When an otherwise bare anatase TiO₂(001) slab carrying 5.5 adsorbed HCl per nm² (in-plane supercell area: 1.28 nm2) is calculated with r²SCAN+rVV10 (remark: a rebuilt layer, which a real surface needn't reach; the starting surface has a lower form), the pre-modification mean Bader charge, lifted surface O bonded to 2 added H is -1.10 e, the mean net Bader charge after modification, lifted surface O atoms bonded to 2 added H atoms is -1.23 e, the mean d(O–Ti) of intact back bonds before modification (lifted surface O bearing 2 added H) is 1.742 Å and the average post-modification O–Ti bond distance over the unbroken backbonds of lifted surface O coordinated to 2 added H is 2.099 Å.